{"compound": "HfCo3B (hafnium cobalt boride)", "space_group": "P4/mbm, tetragonal", "method": "r²SCAN", "largest local moment [μB]": 2.03, "saturation magnetization [T]": 0.53, "modulus of the electron spin polarization P(E_F) [%]": 8, "lowest energy among non-FM spin configurations, referenced to FM [meV per magnetic atom]": 8}